Simulation summary

Task: estimate the transition-state theory on r2SCAN+rVV10 (no better than guessing on published processes) result for the initial uptake of (cyclopentadienyl)tris(dimethylamido)hafnium after the inhibitor acetylacetone (enol) (100 Pa; a full layer wherever it stays) on bare Cu(111) versus amorphous HfO2 with 6.7 OH per nm² (precursor at 10 Pa) (remark: this method missed its lab check on sticking probabilities; first steps on ideal surfaces, not a film's selectivity; one patch of a glass that a learned potential made; the limits are for a further step that takes 1 s or no time; this approach missed its lab check on selectivity; uptake on Cu(111) is rough; uptake on HfO2 is rough).
Answer: lower limit of log10 of the uptake rate on Cu(111) over that on HfO2 (250 °C) 13.2, lower limit of log10 of the uptake rate on Cu(111) over that on HfO2 (350 °C) 11.8, upper limit of log10 of the uptake rate on Cu(111) over that on HfO2 (250 °C) 14.8 and upper limit of log10 of the uptake rate on Cu(111) over that on HfO2 (350 °C) 13.2